Calculated properties

[HSE06 on r2SCAN geometries] a-InGaZnO4 at a low density of 4.75 g/cm³, O atom (neighbours Ga at 1.91 Å (which has 4 O), Zn at 2.02 Å (4 O), In at 2.18 Å (4 O), In at 2.21 Å (5 O); 3.13 Å from the defect) at an O vacancy with one H 3.1 Å away (charge 0; as H on metal; the missing O was bonded to 1 In, 1 Ga and 1 Zn; the metals nearest to the vacant site are In at 1.7 Å, Zn at 2.2 Å, Zn at 3.2 Å, In at 3.4 Å and Ga at 3.4 Å) (remark: a learned potential made the glass; this form is never the stable one in HSE06): s-like net spin within the atom's PAW radius = 0.007 electrons, p contribution to the atom's net spin in its projector augmented-wave (PAW) sphere = 0.054 electrons